DFT results

## trigonal ZrNi8Zn3 (P3m1, no. 156)
HSE12s results
DOS within ~0.4 eV of E_F: 0.549 states/eV per atom

## Mg3Pd (P63cm), neutral Pd-on-Mg antisite (site 4 of 4), 24-atom cell
r2SCAN+SOC results
DOS within ~0.4 eV of E_F: 0.405 states/eV per atom

## hexagonal YCuAl (P-62m, no. 189)
HSE06 results
DOS within ~0.4 eV of E_F: 0.436 states/eV per atom

## orthorhombic Zr3Ti4As4 (Immm, no. 71), neutral titanium-on-arsenic antisite defect (9-fold site), 33-atom cell
HSE06 results
DOS within ~0.4 eV of E_F: 0.490 states/eV per atom